Relaxed structures from a DFT study of N on O's site near the interface of amorphous HfO2 on amorphous InGaZn4O7

They can include metastable forms and reference structures, such as a clean host or a free molecule. Learned potentials proposed many of the starting structures, and made any amorphous part.

A periodic cell (Ga11Hf40In11NO156Zn44, charge +4, net moment 1 μB), relaxed in r2SCAN:
263
Lattice="11 0 0 0 11 0 0 0 26.5684" pbc="T T T"
O 3.003 6.655 0.609
O 0.168 7.281 0.649
O 6.439 8.639 0.746
N 5.126 8.333 0.804
In 1.442 2.48 0.885
Zn 1.972 8.27 0.935
O 9.472 9.48 0.931
Zn 10.902 10.859 0.953
Zn 7.471 6.768 1.127
O 6.083 5.453 1.31
O 1.736 10.065 1.287
O 1.461 4.495 1.414
O 5.268 10.947 1.406
Zn 5.735 1.818 1.459
In 7.632 10.409 1.676
Zn 4.305 5.928 1.916
O 10.74 1.581 2.008
O 4.714 8.03 2.033
Zn 3.372 10.893 2.034
Zn 10.091 7.977 2.25
O 7.602 1.346 2.514
O 2.595 1.7 2.486
O 5.211 3.295 2.522
O 8.783 4.04 2.716
Zn 6.817 4.303 2.736
O 8.413 7.155 2.729
Ga 9.172 2.273 2.836
Zn 1.396 5.208 3.15
O 3.387 5.58 3.598
O 7.008 9.807 3.647
Zn 0.922 1.788 3.677
In 3.622 3.17 3.729
O 0.063 6.481 3.688
Zn 5.383 8.748 3.719
O 4.098 10.341 3.916
O 10.267 9.15 3.961
In 8.968 5.677 4.133
Zn 5.853 0.387 4.261
O 1.649 3.541 4.339
O 9.958 1.832 4.539
O 2.214 8.282 4.549
O 6.988 4.893 4.614
Ga 0.404 7.918 4.799
Zn 8.306 8.856 4.773
Zn 10.22 10.921 4.793
O 4.971 2.067 5.003
Ga 3.342 6.806 5.009
O 1.335 0.277 5.072
Ga 2.77 9.99 5.136
O 5.031 7.569 5.297
Zn 6.31 3.376 5.523
O 8.2 7.181 5.689
Zn 0.953 4.633 5.859
O 9.98 4.938 5.868
Zn 9.54 3.033 6.133
Zn 6.484 6.186 6.082
O 8.912 10.321 6.119
O 6.048 10.849 6.246
O 2.355 5.96 6.353
Ga 1.203 1.355 6.632
O 0.065 7.858 6.591
Zn 4.674 1.219 6.747
O 7.743 2.396 6.697
Zn 5.33 9.039 6.778
O 3.401 9.6 6.83
Ga 7.691 0.478 6.921
O 0.471 3.004 6.904
O 5.358 4.647 6.873
In 9.419 6.563 7.347
O 2.853 1.149 7.399
Zn 10.302 9.542 7.478
O 0.026 0.37 7.648
Zn 3.704 5.202 7.665
O 7.707 5.447 8.023
Zn 1.583 7.32 7.975
O 6.253 8.199 8.237
O 5.242 2.017 8.441
In 6.593 3.64 8.427
Ga 2.653 10.417 8.438
O 7.64 0.222 8.717
Zn 0.668 3.914 8.711
O 10.95 5.761 8.668
O 1.313 9.137 8.747
O 9.363 8.366 8.759
O 2.619 4.113 8.944
O 3.349 6.865 8.887
Zn 3.312 2.307 9.195
Ga 0.221 0.965 9.405
Zn 4.597 8.294 9.437
Zn 5.716 0.555 9.632
In 6.777 6.438 9.609
O 4.18 10.207 9.56
O 2.019 0.738 9.793
O 10.696 2.649 9.783
In 7.7 9.339 9.811
O 5.351 4.895 9.988
O 10.054 10.946 10.345
Zn 8.265 1.35 10.424
O 7.386 3.127 10.399
Ga 10.365 5.974 10.431
In 10.951 9.03 10.42
In 3.313 5.482 10.532
O 8.511 6.148 10.832
O 6.102 8.032 10.789
O 4.105 2.069 10.998
O 0.615 7.168 11.026
O 6.903 0.001 11.084
Zn 5.602 3.335 11.367
O 8.97 8.911 11.51
In 3.329 10.981 11.511
Zn 8.48 4.29 11.604
O 10.485 4.593 11.668
Zn 10.806 2.657 11.755
O 1.571 9.811 11.903
O 3.753 6.961 12.016
O 2.321 4.586 12.136
Zn 2.106 7.979 12.177
O 9.105 1.649 12.276
Zn 9.4 10.688 12.261
Zn 2.788 2.646 12.416
Zn 8.353 7.402 12.538
Ga 5.208 7.979 12.545
O 4.728 9.757 12.558
Zn 6.382 10.815 12.943
O 1.035 1.84 12.966
O 5.156 4.024 13.147
Zn 0.569 5.467 13.088
O 3.74 0.965 13.424
O 6.584 7.048 13.367
O 8.212 4.146 13.528
Zn 3.501 5.078 13.675
Zn 1.05 10.897 13.7
O 6.569 1.645 13.768
Ga 8.296 2.318 13.849
O 1.414 7.138 13.765
Zn 6.509 5.11 13.931
O 9.597 6.685 13.861
O 10.222 10.004 13.868
Zn 10.775 8.158 14.318
O 7.168 9.609 14.272
O 2.971 3.198 14.435
O 10.94 4.289 14.633
Zn 4.089 10.276 14.581
Hf 4.834 2.239 14.679
O 4.536 8.215 14.698
O 2.199 9.747 14.866
Hf 1.136 2.704 14.986
O 9.343 1.561 15.163
Hf 9.3 5.296 15.338
O 3.118 5.775 15.444
Hf 2.594 7.736 15.406
Hf 8.751 10.354 15.355
Hf 6.513 7.865 15.501
O 0.994 0.872 15.615
O 7.273 5.92 15.579
O 4.774 0.683 15.997
O 5.123 3.779 16.03
O 8.481 8.369 16.097
O 8.218 3.795 16.216
O 0.655 7.984 16.154
O 7.544 0.497 16.52
O 10.246 10.04 16.629
O 1.825 3.324 16.824
Hf 1.322 10.288 16.865
O 5.396 6.576 17.014
O 5.89 9.107 17.003
Hf 3.4 4.619 17.094
O 9.835 6.054 17.138
Hf 8.758 2.091 17.182
O 2.917 8.775 17.181
Hf 6.605 4.744 17.348
Hf 10.082 8.073 17.432
Hf 5.857 0.067 17.636
O 1.952 0.696 18.108
O 10.256 3.532 18.076
Hf 4.48 7.935 18.178
O 10.159 1.056 18.3
O 7.259 2.867 18.3
O 2.977 6.214 18.303
Hf 0.92 2.31 18.516
O 4.897 4.27 18.494
O 7.69 5.824 18.747
O 0.324 9.408 18.658
O 8.761 8.665 18.937
O 7.5 0.266 18.987
O 4.723 9.887 18.951
O 5.091 1.5 19.199
O 2.325 3.785 19.243
Hf 9.561 5.112 19.168
O 0.321 6.873 19.406
Hf 9.376 10.619 19.543
O 5.657 7.447 19.845
Hf 1.904 5.693 20.033
Hf 4.195 3.224 20.068
Hf 7.21 1.998 20.229
Hf 7.672 7.687 20.293
O 8.629 3.644 20.392
Hf 1.044 8.739 20.373
O 0.618 1.993 20.543
Hf 4.329 10.971 20.526
O 2.788 7.591 20.585
O 2.382 10.285 20.592
O 8.962 1.117 20.839
O 10.946 4.669 20.751
O 8.992 6.404 20.934
O 5.906 3.384 21.116
O 10.866 10.323 21.076
O 3.32 1.662 21.194
O 3.61 5.045 21.168
O 8.349 9.52 21.325
O 6.177 0.514 21.375
Hf 9.98 2.721 21.566
Hf 4.69 7.412 21.65
Hf 1.57 0.701 21.82
O 4.719 9.468 21.893
O 6.706 8.007 22.229
O 10.913 7.989 22.173
O 1.419 6.004 22.348
Hf 10.282 5.856 22.381
Hf 6.62 10.09 22.619
O 7.899 2.527 22.723
O 5.739 5.889 22.659
Hf 6.571 4.065 22.937
Hf 9.896 9.89 22.875
O 10.838 1.146 22.976
O 1.822 3.354 23.056
Hf 3.046 4.787 23.115
O 1.595 9.738 23.075
O 10.321 3.931 23.21
O 8.294 5.514 23.427
O 3.551 7.282 23.352
Hf 1.522 7.739 23.536
O 4.661 3.511 23.64
O 8.28 10.9 23.564
O 2.334 1.025 23.802
O 8.745 8.352 23.941
Hf 7.112 7.035 24.084
O 5.733 0.544 24.201
Hf 0.538 2.524 24.47
Hf 7.801 1.542 24.644
O 0.027 6.765 24.639
O 5.646 8.696 24.704
Hf 3.966 1.98 24.805
O 10.803 9.65 24.835
Zn 9.133 4.193 24.893
O 2.578 5.734 24.901
O 7.196 3.591 24.963
Hf 1.797 10.503 25.038
O 9.548 2.132 25.139
O 5.611 6.036 25.259
Hf 4.07 7.238 25.401
O 2.347 8.522 25.367
O 2.394 2.945 25.648
Hf 9.803 8.114 25.708
O 3.644 0.069 25.796
O 10.973 4.154 25.752
O 8.223 6.88 25.948
Hf 5.545 10.376 25.9
O 0.749 0.956 26.045
Zn 5.9 4.325 26.246
O 7.34 0.252 26.285
O 5.146 2.513 26.316
Hf 1.136 5.639 26.329

A periodic cell (Ga11Hf40In11NO156Zn44, charge +5), relaxed in HSE06:
263
Lattice="11 0 0 0 11 0 0 0 26.5684" pbc="T T T"
O 3.066 6.624 0.657
O 0.168 7.254 0.663
O 6.352 8.704 0.831
Zn 1.939 8.21 0.911
Zn 10.852 10.834 0.944
In 1.322 2.455 0.979
N 5.248 8.173 0.974
O 9.422 9.475 0.965
Zn 7.634 6.47 1.121
O 6.126 5.332 1.247
O 1.748 10.043 1.151
Zn 5.072 1.879 1.314
O 5.149 10.978 1.301
O 1.405 4.48 1.435
In 7.605 10.523 1.678
Zn 4.266 5.545 1.872
O 10.669 1.516 2.078
O 4.878 7.902 2.117
Zn 3.291 10.82 2.107
Zn 10.057 7.972 2.283
O 4.943 3.419 2.405
O 2.575 1.669 2.506
Zn 6.739 4.153 2.736
O 8.449 7.021 2.698
O 7.551 1.258 2.842
O 8.718 3.947 2.755
Ga 9.135 2.206 2.986
Zn 1.377 5.191 3.171
O 3.36 5.527 3.613
O 7.031 9.72 3.595
Zn 0.897 1.745 3.729
O 0.04 6.426 3.749
In 3.563 3.134 3.848
Zn 5.398 8.766 3.883
O 4.09 10.298 3.904
O 10.272 9.108 3.985
Zn 6.057 0.45 4.209
In 8.921 5.603 4.158
O 1.599 3.502 4.359
O 9.99 1.79 4.628
O 6.915 4.851 4.574
O 2.197 8.258 4.568
Ga 0.393 7.867 4.832
Zn 8.314 8.832 4.797
Zn 10.242 10.868 4.862
O 4.996 2.075 4.966
Ga 3.314 6.767 5.002
O 1.347 0.248 5.093
Ga 2.775 9.96 5.15
O 4.989 7.527 5.346
Zn 6.336 3.36 5.602
O 8.17 7.134 5.681
Zn 0.899 4.618 5.869
O 9.923 4.896 5.892
Zn 6.443 6.155 6.07
O 8.898 10.279 6.138
Zn 9.549 2.988 6.223
O 6.054 10.825 6.195
O 2.326 5.907 6.316
Ga 1.213 1.345 6.649
O 0.037 7.828 6.615
Zn 4.691 1.193 6.718
O 7.741 2.354 6.711
O 3.396 9.617 6.844
Ga 7.677 0.443 6.926
O 0.482 2.992 6.939
O 5.343 4.62 6.9
Zn 5.286 9.018 6.874
O 2.871 1.148 7.38
In 9.386 6.541 7.353
Zn 10.3 9.519 7.513
O 0.01 0.37 7.635
Zn 3.665 5.208 7.652
O 7.685 5.441 8.048
Zn 1.535 7.303 8.023
O 6.163 8.166 8.318
O 5.254 2.001 8.43
In 6.543 3.669 8.484
Ga 2.656 10.414 8.456
O 7.614 0.177 8.712
Zn 0.673 3.921 8.739
O 10.933 5.762 8.666
O 1.288 9.158 8.75
O 3.306 6.837 8.828
O 9.335 8.346 8.773
O 2.621 4.107 8.976
Zn 3.325 2.302 9.177
Ga 0.218 0.971 9.386
Zn 5.73 0.512 9.604
In 6.784 6.477 9.615
Zn 4.536 8.249 9.644
O 4.166 10.202 9.595
O 2.015 0.75 9.765
O 10.684 2.645 9.781
In 7.735 9.352 9.857
O 5.363 4.933 10.024
O 10.045 10.963 10.325
Zn 8.267 1.373 10.426
O 7.375 3.14 10.413
Ga 10.364 6.01 10.425
In 10.954 9.064 10.428
In 3.322 5.513 10.507
O 8.523 6.15 10.829
O 6.272 8.08 10.858
O 4.08 2.102 11.003
O 0.615 7.204 10.997
O 6.931 0.034 11.086
Zn 5.59 3.342 11.386
In 3.34 0.024 11.516
O 9.034 8.929 11.528
Zn 8.512 4.304 11.588
O 10.534 4.619 11.645
O 3.807 7.325 11.562
Zn 10.804 2.671 11.747
O 1.569 9.889 11.912
Zn 2.104 8.034 12.123
O 2.432 4.706 12.193
O 9.117 1.671 12.28
Zn 9.43 10.716 12.259
Zn 2.795 2.703 12.424
Zn 8.343 7.414 12.516
Ga 5.231 8.049 12.546
O 4.753 9.829 12.583
Zn 6.409 10.86 12.94
O 1.05 1.897 12.968
Zn 0.595 5.498 13.077
O 5.17 4.025 13.182
O 3.749 1.013 13.419
O 6.567 7.05 13.364
O 8.241 4.164 13.516
O 1.47 7.179 13.718
Zn 1.067 10.921 13.703
O 6.59 1.67 13.785
Ga 8.31 2.341 13.846
Zn 3.524 4.999 13.818
O 9.611 6.705 13.85
Zn 6.545 5.12 13.913
O 10.233 10.034 13.877
Zn 10.793 8.177 14.275
O 7.18 9.611 14.256
O 2.965 3.185 14.473
O 10.961 4.322 14.626
O 4.524 8.169 14.615
Zn 4.091 10.302 14.56
Hf 4.845 2.243 14.683
O 2.223 9.774 14.884
Hf 1.115 2.708 14.986
O 9.362 1.591 15.157
Hf 9.314 5.314 15.324
Hf 8.753 10.358 15.345
Hf 2.597 7.752 15.388
O 3.082 5.787 15.509
Hf 6.52 7.868 15.472
O 0.984 0.878 15.614
O 7.29 5.933 15.572
O 4.783 0.686 15.983
O 5.107 3.798 16.042
O 0.651 8.012 16.116
O 8.482 8.379 16.078
O 8.229 3.817 16.207
O 7.547 0.518 16.486
O 10.233 10.053 16.636
O 1.804 3.318 16.824
Hf 1.319 10.292 16.854
O 5.423 6.594 17.001
O 5.864 9.12 16.952
Hf 3.389 4.6 17.133
O 9.851 6.066 17.135
Hf 8.774 2.101 17.153
O 2.921 8.759 17.173
Hf 6.605 4.759 17.326
Hf 10.077 8.086 17.398
Hf 5.867 0.065 17.609
O 1.954 0.687 18.109
O 10.256 3.529 18.062
Hf 4.495 7.942 18.157
O 10.171 1.067 18.285
O 7.261 2.873 18.26
O 3.01 6.218 18.326
Hf 0.924 2.304 18.497
O 4.913 4.272 18.501
O 0.321 9.402 18.646
O 7.699 5.841 18.747
O 7.522 0.265 18.936
O 8.765 8.655 18.912
O 4.741 9.886 18.939
O 5.079 1.501 19.169
O 2.352 3.783 19.202
Hf 9.563 5.102 19.151
O 0.374 6.887 19.438
Hf 9.39 10.613 19.511
O 5.682 7.479 19.843
Hf 1.942 5.69 20.028
Hf 4.204 3.218 20.061
Hf 7.224 2.008 20.155
Hf 7.702 7.666 20.261
O 8.628 3.655 20.374
Hf 1.057 8.717 20.351
O 0.639 2.004 20.539
Hf 4.333 10.986 20.503
O 2.816 7.595 20.608
O 2.405 10.255 20.615
O 10.969 4.665 20.718
O 8.964 1.121 20.782
O 9.026 6.397 20.917
O 5.931 3.365 21.091
O 3.626 5.013 21.12
O 10.886 10.309 21.068
O 3.317 1.649 21.219
O 6.207 0.528 21.282
O 8.399 9.507 21.291
Hf 9.974 2.703 21.544
Hf 4.725 7.508 21.634
Hf 1.539 0.671 21.793
O 4.766 9.522 21.906
O 6.73 8.037 22.247
O 10.952 7.955 22.172
Hf 10.341 5.841 22.334
O 1.467 5.979 22.353
Hf 6.723 10.149 22.524
O 5.723 5.905 22.623
O 7.965 2.537 22.705
O 10.818 1.203 22.926
Hf 6.632 4.078 22.875
Hf 9.964 9.842 22.888
Hf 3.254 4.959 23.102
O 1.506 9.736 23.126
O 10.419 3.926 23.174
O 3.583 7.259 23.345
O 2.138 3.421 23.38
O 8.307 5.523 23.405
O 8.373 10.894 23.531
O 4.756 3.59 23.616
Hf 1.547 7.714 23.55
O 2.15 1.043 23.81
O 8.774 8.338 23.948
O 5.895 0.501 24.066
Hf 7.122 7.044 24.067
Hf 0.502 2.536 24.483
Hf 7.833 1.536 24.595
Hf 3.681 2.194 24.659
O 0.061 6.793 24.661
O 5.576 8.699 24.837
O 7.228 3.575 24.909
Zn 9.13 4.206 24.853
O 2.592 5.786 24.92
O 10.774 9.671 24.907
O 9.56 2.14 25.139
Hf 1.764 10.509 25.101
O 5.614 6.045 25.219
Hf 4.078 7.238 25.44
O 2.394 8.537 25.369
O 3.638 0.212 25.607
O 10.898 4.204 25.742
Hf 9.807 8.112 25.728
O 2.262 2.989 25.797
Hf 5.51 10.518 25.752
O 8.193 6.912 25.949
O 0.702 0.965 26.089
O 5.007 2.568 26.137
Zn 5.903 4.294 26.131
O 7.321 0.296 26.298
Hf 1.138 5.593 26.323

A periodic cell (Ga11Hf40In11NO156Zn44, charge +4, net moment 1 μB), relaxed in HSE06:
263
Lattice="11 0 0 0 11 0 0 0 26.5684" pbc="T T T"
O 2.978 6.659 0.576
O 0.148 7.287 0.659
O 6.404 8.63 0.731
N 5.11 8.326 0.762
In 1.436 2.495 0.873
Zn 1.94 8.276 0.897
Zn 10.854 10.891 0.915
O 9.443 9.483 0.955
Zn 7.439 6.739 1.123
O 1.729 10.098 1.134
O 6.044 5.431 1.318
Zn 5.785 1.816 1.443
O 1.413 4.498 1.384
O 5.27 10.941 1.377
In 7.602 10.404 1.675
Zn 4.262 5.928 1.889
O 10.726 1.607 1.988
O 4.666 8.051 1.967
Zn 3.361 10.909 1.972
Zn 10.039 7.954 2.267
O 7.628 1.347 2.419
O 2.572 1.691 2.452
O 5.203 3.237 2.559
O 8.364 7.135 2.733
Ga 9.154 2.284 2.816
O 8.713 4.038 2.777
Zn 6.744 4.326 2.804
Zn 1.339 5.18 3.131
O 3.327 5.543 3.534
Zn 5.342 8.747 3.65
Zn 0.89 1.762 3.657
In 3.595 3.127 3.717
O 0.002 6.442 3.704
O 6.965 9.822 3.651
O 4.025 10.332 3.881
O 10.226 9.124 3.979
In 8.877 5.677 4.171
Zn 5.752 0.333 4.329
O 1.628 3.498 4.304
O 9.917 1.804 4.514
O 2.137 8.26 4.512
O 6.894 4.943 4.676
Ga 0.345 7.875 4.807
Zn 8.263 8.841 4.782
Zn 10.176 10.902 4.805
Ga 3.275 6.774 4.932
O 4.932 2.045 5.034
O 1.295 0.269 5.063
Ga 2.704 9.957 5.097
O 4.931 7.57 5.162
Zn 6.263 3.39 5.561
O 8.181 7.166 5.709
Zn 0.905 4.573 5.816
O 9.936 4.891 5.856
Zn 9.489 2.988 6.119
O 8.882 10.297 6.134
Zn 6.373 6.262 6.232
O 2.326 5.875 6.251
O 5.985 10.772 6.304
Ga 1.185 1.321 6.634
O 0.034 7.818 6.603
O 7.7 2.328 6.7
Zn 5.195 8.95 6.72
Zn 4.654 1.218 6.787
O 3.306 9.585 6.798
Ga 7.645 0.427 6.925
O 0.437 2.961 6.899
O 5.325 4.546 6.951
In 9.398 6.492 7.322
O 2.826 1.124 7.418
Zn 10.267 9.491 7.512
Zn 3.635 5.17 7.612
O 0.029 0.32 7.658
O 5.858 7.574 7.883
Zn 1.469 7.267 7.997
O 7.787 5.306 8.068
Ga 2.642 10.384 8.435
O 5.252 1.932 8.515
In 6.549 3.6 8.467
O 7.635 0.144 8.723
Zn 0.653 3.884 8.701
O 10.944 5.745 8.662
O 9.286 8.293 8.735
O 3.181 6.749 8.804
O 1.29 9.119 8.781
O 2.604 4.041 8.965
Zn 3.32 2.255 9.22
Ga 0.229 0.93 9.398
Zn 4.479 8.135 9.37
In 6.826 6.435 9.501
O 4.19 10.111 9.521
Zn 5.776 0.37 9.581
O 2.025 0.676 9.815
O 10.706 2.604 9.795
O 5.374 4.928 10.028
In 7.991 9.43 9.963
O 10.065 10.897 10.346
O 7.37 3.151 10.435
Ga 10.381 6.017 10.416
Zn 8.247 1.417 10.495
In 3.312 5.455 10.483
O 6.319 8.175 10.517
In 0.136 9.076 10.552
O 8.533 6.175 10.823
O 0.662 7.155 11.047
O 6.991 0.02 11.132
O 4.061 2.087 11.06
Zn 5.578 3.36 11.388
O 3.894 7.288 11.456
In 3.398 10.987 11.525
Zn 8.511 4.326 11.582
O 10.528 4.619 11.64
O 9.17 8.901 11.621
Zn 10.829 2.686 11.759
O 1.658 9.826 11.968
O 2.429 4.709 12.2
Zn 2.242 7.962 12.17
Ga 5.397 8.068 12.21
O 9.142 1.68 12.305
Zn 9.498 10.743 12.318
Zn 2.783 2.691 12.439
Zn 8.438 7.368 12.541
O 4.826 9.764 12.518
O 1.055 1.873 12.982
Zn 6.408 10.879 12.989
Zn 0.57 5.536 13.09
O 5.174 4.039 13.192
O 6.582 7.113 13.239
O 3.808 0.913 13.466
O 8.239 4.188 13.509
O 6.607 1.687 13.814
Zn 3.518 4.982 13.833
O 1.526 7.188 13.752
Zn 1.123 10.932 13.762
Ga 8.325 2.372 13.872
Zn 6.538 5.168 13.879
O 9.693 6.704 13.863
O 10.282 10.055 13.923
Zn 10.852 8.199 14.323
O 7.203 9.645 14.297
O 2.97 3.14 14.447
O 10.947 4.326 14.638
Zn 4.119 10.264 14.633
Hf 4.854 2.233 14.719
O 4.535 8.26 14.805
O 2.22 9.769 14.941
Hf 1.109 2.718 15.013
O 9.38 1.627 15.182
Hf 9.308 5.333 15.349
Hf 8.791 10.373 15.392
O 3.094 5.776 15.52
O 7.277 5.982 15.513
Hf 2.623 7.75 15.46
Hf 6.515 7.93 15.474
O 1.005 0.895 15.65
O 4.817 0.7 16.038
O 5.09 3.791 16.06
O 8.521 8.392 16.089
O 8.204 3.845 16.215
O 0.671 7.985 16.163
O 7.592 0.522 16.544
O 10.276 10.055 16.661
O 1.813 3.338 16.827
Hf 1.347 10.305 16.908
O 5.427 6.588 17.022
O 5.95 9.12 17.03
Hf 8.778 2.141 17.192
Hf 3.388 4.621 17.175
O 9.838 6.076 17.15
O 2.927 8.788 17.239
Hf 6.593 4.776 17.34
Hf 10.1 8.092 17.445
Hf 5.901 0.085 17.668
O 1.969 0.723 18.137
O 10.26 3.55 18.06
Hf 4.528 7.958 18.18
O 10.163 1.083 18.313
O 7.267 2.881 18.298
O 3.01 6.244 18.35
Hf 0.922 2.325 18.526
O 4.918 4.282 18.521
O 7.688 5.833 18.74
O 0.339 9.426 18.675
O 8.777 8.682 18.941
O 7.514 0.277 19.01
O 4.752 9.907 18.96
O 5.111 1.513 19.217
O 2.351 3.815 19.211
Hf 9.544 5.113 19.173
O 0.354 6.909 19.425
Hf 9.39 10.635 19.557
O 5.669 7.47 19.859
Hf 4.205 3.234 20.089
Hf 1.911 5.717 20.056
Hf 7.216 2.012 20.236
Hf 7.686 7.711 20.299
O 8.64 3.649 20.386
Hf 1.053 8.752 20.391
O 0.632 2.012 20.547
Hf 4.342 10.984 20.538
O 2.4 10.29 20.638
O 10.949 4.686 20.734
O 2.779 7.595 20.652
O 8.969 1.133 20.84
O 8.999 6.411 20.917
O 5.915 3.397 21.122
O 10.873 10.335 21.087
O 3.329 1.671 21.197
O 3.599 5.023 21.183
O 8.366 9.53 21.323
O 6.186 0.526 21.377
Hf 9.988 2.726 21.566
Hf 4.708 7.436 21.668
Hf 1.574 0.719 21.838
O 4.745 9.482 21.899
O 6.727 8.019 22.228
O 10.918 7.986 22.173
Hf 10.28 5.863 22.369
O 1.411 5.991 22.357
Hf 6.652 10.101 22.61
O 7.894 2.541 22.717
O 5.751 5.91 22.664
Hf 6.568 4.079 22.944
Hf 9.934 9.89 22.902
O 10.841 1.172 22.971
O 1.818 3.331 23.045
Hf 3.027 4.771 23.12
O 1.506 9.752 23.108
O 10.321 3.947 23.191
O 8.299 5.529 23.422
O 3.557 7.289 23.35
Hf 1.532 7.735 23.531
O 4.654 3.52 23.64
O 8.305 10.91 23.554
O 2.336 1.01 23.813
O 8.759 8.364 23.948
Hf 7.119 7.05 24.092
O 5.752 0.548 24.189
Hf 0.53 2.537 24.471
Hf 7.799 1.543 24.632
O 0.036 6.801 24.649
O 5.66 8.694 24.688
Hf 3.962 1.982 24.805
Zn 9.125 4.196 24.873
O 2.564 5.75 24.881
O 10.774 9.696 24.898
O 7.189 3.593 24.951
O 9.538 2.153 25.129
Hf 1.786 10.512 25.081
O 5.614 6.044 25.258
O 2.353 8.527 25.341
Hf 4.069 7.239 25.387
O 2.398 2.956 25.639
O 10.967 4.177 25.718
Hf 9.794 8.132 25.726
O 3.658 0.079 25.779
Hf 5.555 10.377 25.882
O 0.736 1.002 26.033
O 8.219 6.895 25.954
Zn 5.891 4.323 26.238
O 7.346 0.232 26.262
O 5.149 2.506 26.31
Hf 1.121 5.655 26.312
